Simulation summary

- Cs3Rb2AuBiSb in R3m, #160: BEEF-vdW energy relative to the composition-weighted average of Cs3Rb2AuBi2 and Cs3Rb2AuSb2 in their R-3m forms 0.703 meV atom⁻¹